{"compound": "BaMg(OH)4", "space_group": "P4/nmm", "method": "r2SCAN", "volume [Å³ per atom]": 13.8}
{"compound": "Li4MgAs2", "space_group": "R-3m", "method": "r2SCAN", "density [g/cm³]": 2.94, "energy above competing phases [meV/atom]": 68, "cohesive energy [eV/atom]": 2.75}